rev-vdW-DF2 predicts that AgH4WNO4 (I-4) has an electron effective mass m* of 0.71 m_0. TASK gives trigonal ZnO (P3m1, no. 156) an electron effective mass m* of 0.25 m_0. In the lab, ZnO (wurtzite, P63mc) shows an electron mass of 0.28 m_e (isotropic). SCAN predicts that rhombohedral Al4B3P3As4 (R3m, no. 160) (+1.5% [0001] uniaxial strain, lateral dimensions fixed) has an electron effective mass m* of 0.32 m_0. TPSS predicts that rhombohedral Ca2NCl (R-3m, no. 166) has an electron effective mass m* of 0.59 m_0. vdW-DF gives tetragonal CS2 (P42/mnm, no. 136) (remark: doubtful) an electron effective mass m* of 1.74 m_0. HSE06+D3(BJ) predicts that triclinic Sn2Pt2S6TeSe (P1, no. 1) (remark: doubtful) has an electron effective mass m* of 0.32 m_0. TASK predicts that tetragonal Ba2Al2O5 (P4/mmm, no. 123) has an electron effective mass m* of 0.67 m_0. rVV10 predicts that triclinic AsSI (P-1, no. 2) has an electron effective mass m* of 0.49 m_0. rev-vdW-DF2 predicts that orthorhombic PbMgSe2 (Amm2, no. 38) (fixed PbCdSe2 cell) has an electron effective mass m* of 0.36 m_0. MGGAC predicts that orthorhombic YSeCl (Pmmn, no. 59) (fixed YSCl cell) has an electron effective mass m* of 0.68 m_0. MS2 gives tetragonal SnZn4Se5 (I-4m2, no. 119) an electron effective mass m* of 0.47 m_0. optB88-vdW predicts that C6F4I2 (P21/c) has an electron effective mass m* of 0.73 m_0. DFT (r2SCAN) gives trigonal Ge2MgS2Te (P-3m1, no. 164) an electron effective mass m* of 0.23 m_0. r²SCAN+rVV10 predicts that monoclinic C4H9PO4S (Pc, no. 7) (under uniaxial strain of +2% in the [001] direction) (remark: doubtful) has an electron effective mass m* of 3.36 m_0. SCAN+rVV10 gives trigonal SrPb2Te3 (P-3m1, no. 164) an electron effective mass m* of 0.19 m_0. DFT (PBEsol) gives orthorhombic SrCa2TeN4 (Pmn21, no. 31) an electron effective mass m* of 0.34 m_0. DFT (r2SCAN) predicts that monoclinic Al4B2N4AsP (Cm, no. 8) has an electron effective mass m* of 0.32 m_0. GLLB-SC predicts that rhombohedral YGaCl6 (R-3, no. 148) has an electron effective mass m* of 1.02 m_0. rVV10 predicts that triclinic C28H30O2S2 (P-1, no. 2) (at a pressure of 1.5 GPa) (remark: doubtful: the cell isn't fully relaxed) has an electron effective mass m* of 1.43 m_0. AM05 gives NaCd2AlTe4 (I-42m) an electron effective mass m* of 0.13 m_0. DFT (LDA) gives orthorhombic PbB2O4 (Cccm, no. 66) (remark: doubtful) an electron effective mass m* of 1.02 m_0. DFT (r2SCAN) predicts that M-Nb2O5 (under uniaxial strain of +2% in the [110] direction) has an electron effective mass m* of 0.60 m_0. When Nb2O5 (α) is measured, the electron mass is 4 m_e (oxygen-deficient, n-type, Seebeck effect). hybrid DFT (HSE06) gives elpasolite Cs2NaScCl6 (-1% equibiaxial strain in (001)) (remark: doubtful) an electron effective mass m* of 2.50 m_0. DFT (r2SCAN) predicts that orthorhombic Ag2O3 (Fdd2, no. 43) (+1% equibiaxial strain in (100)) has an electron effective mass m* of 0.86 m_0. r²SCAN+D4 predicts that rhombohedral C4Cl6 (R-3m, no. 166) (at a pressure of 4.5 GPa) has an electron effective mass m* of 1.88 m_0. HSE06+D3 predicts that triclinic C4H12F4O2Se2Sn2 (P-1, no. 2) (+2.4% [100] uniaxial strain, lateral dimensions fixed) (remark: doubtful: the cell may not be fully relaxed) has an electron effective mass m* of 1.29 m_0. HLE17 gives trigonal H2Ca2O3 (P-3m1, no. 164) (remark: doubtful) an electron effective mass m* of 0.61 m_0. hybrid DFT (HSE06) predicts that orthorhombic C5H12Cl2N2Pd (P212121, no. 19) (at a pressure of 3 GPa) has an electron effective mass m* of 4.80 m_0. LAK gives rhombohedral SrCaS2O8 (R-3, no. 148) (+1.6% [0001] uniaxial strain, lateral dimensions fixed) an electron effective mass m* of 0.48 m_0. r²SCAN+rVV10 predicts that monoclinic C5FeSe5 (C2/c, no. 15) has an electron effective mass m* of 3.08 m_0. rev-vdW-DF2 predicts that Mg2SO4 (P2/c) (remark: doubtful) has an electron effective mass m* of 0.60 m_0. PBEsol+D3(BJ) gives hexagonal SbCl5 (P63/mmc, no. 194) an electron effective mass m* of 0.59 m_0.